Simulation summary

4H-SiC, Zn substitutional on C, 4H polytype, hexagonal (h) C site, charge +1, 3 unpaired electrons, no free-carrier scattering, 1e20 defects/cm³, averaged over directions; r2SCAN + T-matrix and Boltzmann transport (remark: this method missed its lab check on dopants that give free carriers; the defect's scattering is probably a little low; leaves out scattering by the defect's spin or reorientation); drop in κ_lat at T = 300 K: 60 %; excess thermal resistivity at 300 K: 3.5 m K/kW
amorphous Si3N4 surface bearing 4.3 fluorine atoms and 4.3 NH groups per square nanometer, etch step (*N)SiF3 + H(g) → *N• + SiHF3(g) (H• breaking the last Si-N back bond, from the Si side; once the site has reacted with 2 HF), at a site with one Si that starts bonded to F at 1.57, F at 1.58, F at 1.58 and N at 1.67 Å, whose 1.67 Å bond breaks, 1.16 nm² cell; r2SCAN+rVV10 (remark: not checked against measurements; its edge-sharing tetrahedra may be unusually reactive; one patch of a glass that a learned potential made; one site of one small amorphous model; the surface is metastable, as it has a lower form); reaction energy ΔE_r (free reactants → free products): 1.09 eV; ΔE_rxn from isolated reactants to adsorbed products (before desorption): 0.64 eV; desorption energy of the gas-phase product: 0.45 eV
amorphous InGaZnO4, Ga atom (bonded to 5 O; to 6 O without the defect; 3.65 Å from the defect) at an O vacancy holding two H (charge 0; as two H on metals; the missing O was bonded to 1 Ga and 3 Zn; nearest metals Zn at 1.7 Å, Zn at 1.9 Å, Zn at 2.5 Å, Ga at 3.1 Å and In at 3.4 Å); r²SCAN (remark: such values missed their lab check; a learned potential made the glass); ⁷¹Ga quadrupole coupling constant (C_Q): 15.0 MHz; η_Q: 0.67
Cu2O(100) with 5.6 bridging OH per nm² (a model of copper's native oxide), tetrakis(dimethylamido)titanium adsorbed, 1.43 nm² cell; transition-state theory on r2SCAN+rVV10 (remark: not checked against measurements); Arrhenius activation energy E_a,des for desorption of the intact molecule, T = 250 °C: 1.07 eV; log₁₀ of the Arrhenius prefactor for desorption of the intact molecule, in s⁻¹, at 250 °C: 18.9; log10 of the molecular desorption rate constant in s⁻¹ at 150 °C: 6.1; log10 of the molecular desorption rate constant in s⁻¹ at 250 °C: 8.6; log10 of the molecular desorption rate constant in s⁻¹ at 350 °C: 10.2; log10 of the molecular desorption rate constant in s⁻¹ at 450 °C: 11.4
GaAs in No. 216, ordered alloy with Al substituting for 1 of 8 Ga atoms, neutral Ga7AlAs8 cell of symmetry F-43m, in tension along [111], other stresses relaxed; r²SCAN; strain energy at 1% tensile strain: 1.0 meV atom⁻¹; strain energy at 2.5% tensile strain: 6.2 meV atom⁻¹; strain energy at 5% tensile strain: 23.7 meV atom⁻¹; strain energy at 7.5% tensile strain: 51.0 meV atom⁻¹; strain energy at 10% tensile strain: 86.7 meV atom⁻¹; strain energy at 12.5% tensile strain: 128.4 meV atom⁻¹
the aqueous oxidation of the In-As bond of In(OH)2(H2O)-AsH2 (a cluster model of InAs) by Cl2, 3 further explicit waters, etchant at 1 mol/L, multistep oxidation; PBE0-D3(BJ)/SMD//B3LYP-D4 (remark: this method missed its lab check; the metal has fewer neighbors than in many solids, so may react far more easily than its film; the metal may hold too few waters; ωB97M-V's barriers on metals are below measured ones); Gibbs free energy of activation ΔG‡ at 25 °C for the greatest climb from the reactants or any previously reached minimum: 13.6 kJ mol⁻¹; log10(k_Eyring/s⁻¹) per bond at 25 °C with 1 mol/L etchant: 10.4
the reaction CH3CH(CH3)NCCH2* → CH3C(CH3)NCCH2* + H* on Si-terminated NiSi2(111); optB88-vdW//rev-vdW-DF2 (remark: not checked against measurements); ΔE_r (each adsorbed species calculated separately): 0.50 eV
molybdenum (321) surface with adsorbed CH2CHCH2, 1.11 nm² cell; rev-vdW-DF2; work function at a coverage of 6.3 per nm²: 3.75 eV; mean net charge per adsorbate from Bader analysis, coverage 6.3 per nm²: -0.74 e; work function at a coverage of 7.2 per nm²: 3.75 eV; mean net charge per adsorbate from Bader analysis, coverage 7.2 per nm²: -0.66 e
tetragonal (P42/nmc) Hf0.5Zr0.5O2 with Mg on 3.12% of the cation sites and compensating vacancies on 1.56% of the O sites, clamped to the polar phase's (001) plane at +1% biaxial strain, in its own lowest orientation, one quasi-random Zr16Hf15MgO63 cell; HSE06 on r2SCAN+rVV10 geometries (remark: not checked against measurements; the tetragonal cell is distorted, and is tetragonal only on average); computed bandgap (counting any defect levels): 5.59 eV
dissociative electron attachment to gas-phase (SiH3)2O yielding SiH2(OSiH3)⁻ + H; CCSD(T)//ωB97X-D3(BJ) (remark: not checked against measurements); minimum energy thermochemically required for the reaction at 0 K: 2.48 eV
LiGe in No. 141, r2SCAN structure; r2SCAN + spin-orbit coupling + Boltzmann transport with a constant relaxation time (remark: the same calculation in r2SCAN missed its lab check on Hall coefficients for a constant mean free path); 295 K ordinary Hall coeff. (low field, B along a, − for electrons, + for holes): 7.34 ×10⁻¹⁰ m³/C; low-field ordinary Hall coefficient R_H at 295 K for B ∥ c: 2.25 ×10⁻¹⁰ m³/C; ordinary R_H at 295 K (low-field limit, directional average, negative if electron-like): 5.64 ×10⁻¹⁰ m³/C
Si(100)-(2×1), with one H on each dimer atom, surface Si atom (bonded to H and Si, and to 2 O of the adsorbate; 1.2 Å above the adsorbate-free surface's top heavy atom) beside reacted RuO4 (split into O2Ru (on Si) and 2 × O (on Si)), coverage 0.85 per nm²; PBEsol ΔSCF on r2SCAN+rVV10 geometries (remark: its lab check passed, but had no case like this; other products may be lower); Si 2p3/2 BE (vs. E_vac of the adsorbate-free surface, one-point calibration to experiment): 105.61 eV; Si 2p3/2 chemical shift referenced to the substrate's own Si 2p3/2 line: 1.62 eV
gas-phase reaction MoCl4(NCMe)2 + NH3 → MoCl3(NH2)(NCMe)2 + HCl, NCMe: acetonitrile; r2SCAN-D4//PBE0-D3(BJ) (remark: not checked against measurements); enthalpy of reaction at 298 K: 48.0 kJ mol⁻¹
amorphous InGaZnO_x (In/Ga/Zn molar ratio 1/2/1), O atom (bonded to 1 In and 2 Ga; 3.50 Å from the defect) at an O vacancy holding one H (charge +1; as H on metal; the missing O was bonded to 1 In, 2 Ga and 1 Zn; nearest metals Ga at 1.8 Å, Ga at 2.1 Å, In at 2.2 Å, Zn at 2.4 Å and Zn at 3.6 Å); LAK on r2SCAN geometries (remark: such values missed their lab check; a learned potential made the glass); ¹⁷O C_Q: 6.08 MHz
gas-phase reaction YH3 + H2O → YH2(OH) + H2; r2SCAN-D4//PBE0-D3(BJ) (remark: not checked against measurements); enthalpy of reaction at 298 K: -194.0 kJ mol⁻¹
gaseous InBr3(thf), name: tribromo(tetrahydrofuran)indium; binary-encounter-Bethe (BEB) theory on Hartree-Fock orbitals with an ωB97M-V threshold (remark: not checked against measurements); total ionization cross section at an incident electron energy of 100 eV: 25.0 Å²; total ionization cross section at an incident electron energy of 200 eV: 19.7 Å²; total ionization cross section at an incident electron energy of 500 eV: 11.6 Å²; total ionization cross section at an incident electron energy of 1000 eV: 7.05 Å²